First-principles data

rhombohedral GdGaF6 (R-3, No. 148) by r²SCAN+rVV10 => V/N 14 A^3/atom
TaBe3 (R-3m) by r²SCAN => net magnetic moment μ 0.0 μ_B/atom
tetragonal Zr2GeH (I4/mcm, No. 140) by r²SCAN => calculated band-gap energy 0.0 eV
Li2CO3 (Cm) by r²SCAN+rVV10 => ΔHf -2.0 eV per atom; vs lab value: Li2CO3 (C2/c): formation enthalpy = -1215.9 kJ/mol (298 K)
Na2Ca3Sb4 (P21) by HSE => calculated band-gap energy 0.9 eV
tetragonal MnClF2 (P4/mmm, No. 123) by r²SCAN+rVV10 => crystal density 3.13 g/cm³, formation energy ΔEcp relative to the most competing phases 57 meV per atom, atomisation energy per atom 3.96 eV per atom, density of states at the Fermi level 0.14 per eV per atom
rhombohedral Bi2SnTe4 (R-3m, No. 166) by r²SCAN with spin-orbit coupling => E_inv (r2SCAN, negative for inverted bands) -0.14 eV
monoclinic MgCoH7 (C2/c, No. 15) by GGA-PBEsol => V/N 8 A^3/atom
AuMoF8 (I-4m2) by r²SCAN+U => net magnetic moment μ 0.0 μ_B/atom
TlAgO2 (R-3m) by r²SCAN => crystal density 8.78 g/cm³, formation energy ΔEcp relative to the most competing phases -8 meV per atom, atomisation energy per atom 3.21 eV per atom, density of states at the Fermi level 0.13 per eV per atom
LiYAs2 (P4/nmm) by GGA-PBE => V/N 20 A^3/atom
rhombohedral Cr4Ge2O9 (R32, No. 155), element: O by the filling of voids (a learned potential's choice of filling) => oxygen uptake in atoms per formula unit 1
orthorhombic LuFe2Ge2 (Pbcm, No. 57) by r²SCAN => net magnetic moment μ 0.0 μ_B/atom
cubic TaMn2B (Fm-3m, No. 225) by r²SCAN => crystal density 11.10 g/cm³, atomisation energy per atom 4.87 eV per atom, density of states at the Fermi level 0.577 per eV per atom
triclinic CsTc3Te6 (P-1, No. 2) by r²SCAN+rVV10 => ΔHf -0.4 eV per atom
orthorhombic Sr2GaOsO6 (Cmmm, No. 65) by r²SCAN => ΔHf -2.3 eV per atom
K2RuCuAs2 (P-4m2) by r²SCAN => incompressibility 31 GPa
tetragonal NaBiFe2O5 (P4/mmm, No. 123) by r²SCAN+U => ΔHf -1.6 eV per atom
rhombohedral Nb2Co3Ga2 (R3m, No. 160) by r²SCAN => net magnetic moment μ 0.0 μ_B/atom
tetragonal Ba4CrOsTc2O12 (P4/mmm, No. 123) by r²SCAN+U => V/N 13 A^3/atom
orthorhombic chromium antimony triselenide (Pnma, No. 62) by r²SCAN+rVV10 => ΔHf -0.6 eV per atom
cubic NaRhAs (P2_13, No. 198) by r²SCAN => crystal density 5.09 g/cm³, atomisation energy per atom 3.49 eV per atom, density of states at the Fermi level 0.64 per eV per atom
hexagonal lithium chloride (P6_3/mmc, No. 194), no spin by r²SCAN => ΔHf -2.0 eV per atom; vs lab value: LiCl (cubic, Fm-3m): formation enthalpy = -408.4 kJ/mol (298 K)
monoclinic Mn4Al5Cr3O16 (Pm, No. 6) by r²SCAN+U => calculated band-gap energy 2.1 eV
Mn2O3 (Im-3) by r²SCAN => energy of the lowest non-ferromagnetic order relative to the ferromagnetic state -9 meV per magnetic atom
monoclinic cesium tin bromide (C2/m, No. 12) by r²SCAN+rVV10 => V/N 37 A^3/atom
tetragonal BeSiP2 (I-42d, No. 122) by r²SCANh => calculated minimum direct energy gap 1.93 eV, crystal density 2.47 g/cm³, formation energy ΔEcp relative to the most competing phases -156 meV per atom
Mn4O3 (P-42m) by r²SCAN => V/N 13 A^3/atom
tetragonal MgCu2Au5 (P4/mmm, No. 123) by r²SCAN => ΔHf -0.2 eV per atom
GaGeBr5 (P-1) by r²SCAN+D4 => net magnetic moment μ 0.0 μ_B/atom
triclinic MnAlSb2O6 (P-1, No. 2) by r²SCAN+rVV10 => maximum local magnetic moment 3.20 μ_B, net magnetization 0.00 T, energy of the lowest non-ferromagnetic order relative to the ferromagnetic state -11.4 meV per magnetic atom
PbTh3O7 (P21/m) by r²SCAN => crystal density 9.62 g/cm³, atomisation energy per atom 7.28 eV per atom